Simulation summary

potassium gadolinium palladium oxide (KGdPdO$_3$) (space group No. 12) was studied in HSE06, where its calculated electronic band gap equals 3.03 eV.

F5 O2 Sb3 (space group No. 13) was studied in r2SCAN+rVV10, where its calculated electronic band gap equals 4.09 eV.

Within r2SCAN+rVV10, the Ba-Ga-Bi compound BaGaBi$_2$ (space group No. 63) is found to have a calculated electronic band gap of 0.00 eV.

indium aluminum nitride (In$_2$AlN$_3$) (space group No. 36) was studied in HSE06, where its calculated electronic band gap equals 1.76 eV.